Computed values

DFT-LDA predicts that a (100)-oriented tetragonal BaFe2S4 surface (No. 87) (thickness t = 7.3 Å) (remark: doubtful) has a density of states N(E) averaged over approximately EF ± 0.2 eV of 0.927 states/eV per atom.

DFT (PBEsol) predicts that a Sb atom occupying a Se lattice site in cubic PdSe2 (1-in-16 replacement) has a density of states N(E) averaged over approximately EF ± 0.4 eV of 0.554 states/eV per atom.

DFT-LDA predicts that rhombohedral CsRbIn2Br3F3 (No. 160) (remark: doubtful: the cell and its end members may not have kept one structure) has a mixing enthalpy with respect to R3m Cs2In2Br3F3 and R3m Rb2In2Br3F3 of 4.246 meV atom⁻¹.

DFT (PBEsol) predicts that Ta2Nb4O15 (Cm) (remark: doubtful) has an electron band mass of 1.46 m_e.

DFT-LDA predicts that the (100) surface of PdBiSb (P-1) (8.0 Å film) (remark: doubtful: it includes the strain energy of another functional's geometry) has a surface energy γ of 0.8 J m-2.

DFT (PBEsol) gives a (001)-oriented MnP-type PdSi surface (No. 62) (thickness t = 12.2 Å) a density of states N(E) averaged over approximately EF ± 0.2 eV of 0.401 states/eV per atom.

DFT (PBEsol) gives a (110)-oriented tetragonal Sc2GaAlN4 surface (No. 123) (thickness t = 6.5 Å) an electron affinity (EA) of 3.5 eV.

DFT-LDA predicts that a (100)-oriented tetragonal SrRu2As2 surface (No. 139) (thickness t = 8.3 Å) has a vacuum work function of 4.3 eV.

When AlAs (F-43m) is measured, the electron affinity is 3.5 eV (approximate value). HSE06@PBE gives the (110) surface of zinc-blende AlAs (F-43m) (6.1 Å film) an electron affinity (EA) of 4.8 eV.

DFT-LDA gives a (11-20)-oriented rhombohedral InGaPAs surface (No. 160) (thickness t = 6.1 Å) an average distance from each atom to its closest neighbor of 2.413 Å, a film thickness (nucleus to nucleus) of 4.784 Å and a minimum atomic pair distance r_min of 2.330 Å.

DFT (PBE) gives a B atom occupying a Si lattice site in 3C-SiC (1-in-16 replacement) a lattice parameter a of 4.349 Å, a mean distance between the dopant and its 4 nearest neighbours of 1.753 Å and a change in average atomic volume of -2.093 %.

DFT-LDA gives a (110)-oriented orthorhombic TiMoN surface (No. 74) (thickness t = 5.9 Å) (remark: doubtful: it includes the strain energy of another functional's geometry) a surface energy γ of 3.2 J m-2.

DFT (PBEsol) predicts that the (110) surface of Rh (Fm-3m) (10.7 Å film) has an average distance from each atom to its closest neighbor of 2.592 Å, a film thickness (nucleus to nucleus) of 9.115 Å and a minimum atomic pair distance r_min of 2.566 Å.

DFT (PBE) gives the (100) surface of Sc5AlN6 (C2/m) (13.2 Å film) a valence band maximum below the vacuum level of 3.3 eV.

Measurements on Ga0.75Al0.25As (alloy, F-43m) find a band gap of 1.81 eV (film, 300 K, direct, reflectivity). r2SCAN meta-GGA gives a neutral Li interstitial defect in monoclinic Ga3AlAs4 (No. 6) (supercell of 32 atoms) a theoretical largest gap near EF of 0.867 eV and a theoretical HOMO-LUMO gap of 0.000 eV.

DFT-LDA predicts that the (001) surface of tetragonal WSi2 (I4/mmm) (7.8 Å film) has a density of states N(E) averaged over approximately EF ± 0.2 eV of 0.608 states/eV per atom.